Within r2SCAN + spin-orbit coupling, Li$_6$CaBr$_8$ in Fm$\bar{3}$m is found to have a valence spin splitting of 0.00 meV, a valence spin splitting coefficient α of 0.00 eV Å, a conduction spin splitting of 0.00 meV and a conduction spin splitting coefficient α of 0.00 eV Å.

Rb$_2$Ag(SCN)$_3$ in P2$_1$/c was studied in r2SCAN + spin-orbit coupling, where its valence spin splitting equals 0.00 meV, its valence spin splitting coefficient α equals 0.00 eV Å, its conduction spin splitting equals 0.00 meV and its conduction spin splitting coefficient α equals 0.00 eV Å.

Within r2SCAN + spin-orbit coupling, Cs$_4$P$_2$Se$_9$ in C2/c is found to have a valence spin splitting of 0.00 meV, a valence spin splitting coefficient α of 0.00 eV Å, a conduction spin splitting of 0.00 meV and a conduction spin splitting coefficient α of 0.00 eV Å.

As$_2$Se$_2$S in C2/m was studied in r2SCAN + spin-orbit coupling, where its valence spin splitting equals 0.00 meV, its valence spin splitting coefficient α equals 0.00 eV Å, its conduction spin splitting equals 0.00 meV and its conduction spin splitting coefficient α equals 0.00 eV Å.

Within r2SCAN + spin-orbit coupling, MgBeS$_2$ in P$\bar{4}$m2 is found to have a valence spin splitting of 0.00 meV and a conduction spin splitting of 0.00 meV.

Within r2SCAN + spin-orbit coupling, ordered ScSI$_{0.5}$Br$_{0.5}$ in Pmm2 is found to have a valence spin splitting of 0.00 meV and a conduction spin splitting of 4 meV.

ordered CdTe$_{0.75}$Se$_{0.25}$ in Pmm2 was studied in r2SCAN + spin-orbit coupling, where its valence spin splitting equals 0.00 meV, its valence spin splitting coefficient α equals 0.05 eV Å and its conduction spin splitting equals 0.00 meV.

Within r2SCAN + spin-orbit coupling, K2SnCl6 in P21/c is found to have a valence spin splitting of 0.00 meV, a valence spin splitting coefficient α of 0.00 eV Å, a conduction spin splitting of 0.00 meV and a conduction spin splitting coefficient α of 0.00 eV Å.

SrTaAsO$_6$ in P312 was studied in r2SCAN + spin-orbit coupling, where its valence spin splitting equals 29 meV, its valence spin splitting coefficient α equals 0.13 eV Å, its conduction spin splitting equals 0.00 meV and its conduction spin splitting coefficient α equals 0.06 eV Å.

Within r2SCAN + spin-orbit coupling, HgGeSe in Pmn2$_1$ is found to have a valence spin splitting of 16 meV and a conduction spin splitting of 7 meV.

K$_2$Zn$_2$Si$_8$O$_{19}$ in C2 was studied in r2SCAN + spin-orbit coupling, where its valence spin splitting equals 2 meV and its conduction spin splitting equals 0.00 meV.

AgBF$_4$ in Cmcm was studied in r2SCAN + spin-orbit coupling, where its valence spin splitting equals 0.00 meV, its valence spin splitting coefficient α equals 0.00 eV Å, its conduction spin splitting equals 0.00 meV and its conduction spin splitting coefficient α equals 0.00 eV Å.

Within r2SCAN + spin-orbit coupling, BaSb$_2$O$_6$ in Fddd is found to have a valence spin splitting of 0.00 meV, a valence spin splitting coefficient α of 0.00 eV Å, a conduction spin splitting of 0.00 meV and a conduction spin splitting coefficient α of 0.00 eV Å.

Within r2SCAN + spin-orbit coupling, CsTl$_2$ScCl$_6$ in R$\bar{3}$ is found to have a valence spin splitting of 0.00 meV, a valence spin splitting coefficient α of 0.00 eV Å, a conduction split off energy of 0.13 eV, a conduction spin splitting of 0.00 meV and a conduction spin splitting coefficient α of 0.00 eV Å.

Y$_4$Ti$_3$SnO$_{14}$ in R$\bar{3}$m was studied in r2SCAN + spin-orbit coupling, where its valence spin splitting equals 0.00 meV, its valence spin splitting coefficient α equals 0.00 eV Å, its conduction spin splitting equals 0.00 meV and its conduction spin splitting coefficient α equals 0.00 eV Å.

Within r2SCAN + spin-orbit coupling, C13H9BF2N2O in Cc is found to have a valence spin splitting of 0.00 meV and a conduction spin splitting of 0.00 meV.